tungsten disilicide (WSi₂) in I4/mmm, no. 139, Y solute, Δμi ≤ 0 and vacancy E_f ≥ 0 as the only bounds on the rich limits, no limits from other compounds; RPBE on r²SCAN geometries (remark: the same calculation in r2SCAN missed its lab check; may not be converged with the cell's size; this route is in doubt); equilibrium activation energy for diffusion by the W vacancy mechanism, relative to its most stable site (W-rich limit): 8.32 eV; activation energy for W-vacancy-mediated diffusion at equilibrium under Si-rich conditions, referenced to the most stable site: 7.41 eV
tungsten semicarbide (W₂C) in P3̄1m, no. 162, Pd solute, Δμi ≤ 0 and vacancy E_f ≥ 0 as the only bounds on the rich limits, no limits from other compounds; RPBE on r²SCAN geometries (remark: the same calculation in r2SCAN missed its lab check); equilibrium activation energy for diffusion by the W vacancy mechanism, relative to its most stable site (W-rich limit): 4.11 eV; activation energy for W-vacancy-mediated diffusion at equilibrium under C-rich conditions, referenced to the most stable site: 4.06 eV
WC in P-6m2, dissolved Re, rich limits set by the pure elements or spontaneous vacancies, ignoring other compounds; optB86b-vdW on r²SCAN geometries (remark: the same calculation in r2SCAN missed its lab check); equilibrium activation energy for diffusion by the W vacancy mechanism, relative to its most stable site (W-rich limit): 10.52 eV; activation energy for W-vacancy-mediated diffusion at equilibrium under C-rich conditions, referenced to the most stable site: 10.03 eV